Calculated properties

The reaction [C4H9S]* + Ru(tmm)(CO)3 → [C4H9S]Ru(tmm)(CO)2* + CO (Ru(tmm)(CO)3 = tricarbonyl(trimethylenemethane)ruthenium) at a full inhibitor layer of butanethiol (bound by BuSH → C4H9S* + H*; 0.8 per nm²) on bare noncrystalline HfO2 (1.19 nm² slab cell, gas phase at 10 Pa) was studied in transition-state theory on optB88-vdW//r2SCAN+rVV10 (remark: not checked against measurements; an unconfirmed saddle; one patch of a glass that a learned potential made; with estimated vibrations), where its log10 of the site-normalized net reaction rate in s⁻¹ at 150 °C, with competing channels neglected equals -7.3, its log10 of the site-normalized net reaction rate in s⁻¹ at 250 °C, with competing channels neglected equals -4.9 and its log10 of the site-normalized net reaction rate in s⁻¹ at 350 °C, with competing channels neglected equals -4.1.